Crystal	Space group	Theory	Remark	Result
Sc2Zr3Si3C	P63/mcm	r2SCAN	-	V/N 17.3 Å³ per atom
PbSn2BrF5	Cm	an optimally tuned hybrid with spin-orbit coupling	-	theoretical band-gap energy 4.54 eV
orthorhombic Ba₃FeO₅	Ibam	r2SCAN	-	V/N 17.3 Å³ per atom
monoclinic NaVH₄	P2₁/m	r2SCAN	the magnetic order is undecided	net spin moment 0.33 μ_B/atom